Sr2AgO2F2 (I4/mmm)
functional: r²SCAN
volume-normalised absorption cross-section of a small spherical particle in water over 400–700 nm: 6.0 μm²/μm³
volume-normalised absorption cross-section of a small spherical particle in water over 700–1350 nm: 38 μm²/μm³

Mg1 Mn2 Zr3 (P4/mmm, tetragonal)
functional: r²SCAN
volume-normalised absorption cross-section of a small spherical particle in water over 400–700 nm: 17 μm²/μm³
volume-normalised absorption cross-section of a small spherical particle in water over 700–1350 nm: 5.1 μm²/μm³

Pd2CuAu3 (Cmmm)
functional: r²SCAN
volume-normalised absorption cross-section of a small spherical particle in water over 400–700 nm: 21 μm²/μm³
volume-normalised absorption cross-section of a small spherical particle in water over 700–1350 nm: 5.0 μm²/μm³

La3Pd7P4 (C2/m)
functional: r²SCAN
volume-normalised absorption cross-section of a small spherical particle in water over 400–700 nm: 14 μm²/μm³
volume-normalised absorption cross-section of a small spherical particle in water over 700–1350 nm: 5.7 μm²/μm³

Sr4Sn2Bi5 (P2/m)
functional: r2SCAN+rVV10
volume-normalised absorption cross-section of a small spherical particle in water over 400–700 nm: 16 μm²/μm³
volume-normalised absorption cross-section of a small spherical particle in water over 700–1350 nm: 9.5 μm²/μm³

Ru1 Y2 Zn1 (P4/mmm, tetragonal)
functional: r²SCAN
volume-normalised absorption cross-section of a small spherical particle in water over 400–700 nm: 17 μm²/μm³
volume-normalised absorption cross-section of a small spherical particle in water over 700–1350 nm: 7.3 μm²/μm³

Ga3 Pt1 Ru2 Sc3 (P-62m, hexagonal)
functional: r²SCAN
volume-normalised absorption cross-section of a small spherical particle in water over 400–700 nm: 14 μm²/μm³
volume-normalised absorption cross-section of a small spherical particle in water over 700–1350 nm: 6.1 μm²/μm³

Ag5AtF4 (C2/m)
functional: r²SCAN
volume-normalised absorption cross-section of a small spherical particle in water over 400–700 nm: 5.8 μm²/μm³
volume-normalised absorption cross-section of a small spherical particle in water over 700–1350 nm: 2.0 μm²/μm³